First-principles data

Rb2KH2(BH4) (#156) by r2SCAN+rVV10 -> phonon energy under which nine tenths of the ions' screening lies 86 meV
Na2ZrBr6 (#162) by r2SCAN+rVV10 -> phonon energy under which nine tenths of the ions' screening lies 32 meV
RbNaTiO3 (#15) by r2SCAN+rVV10 -> phonon energy under which nine tenths of the ions' screening lies 103 meV
Rb2Ge2O5 (#155) by r2SCAN+rVV10 -> phonon energy under which nine tenths of the ions' screening lies 106 meV